DFT results

HSE06 hybrid DFT predicts that ordered AlSb$_{0.25}$P$_{0.75}$ in P$\bar{4}$3m (remark: doubtful: it includes the strain energy of another functional's geometry) has an energy of mixing from AlP and AlSb in the F-43m structure of 62.69 meV/atom.